Computed values

Ho4PtCu3 [Pm]
functional: r2SCAN
remark: 4f moments left out
net magnetization: 0.00 Bohr magnetons per atom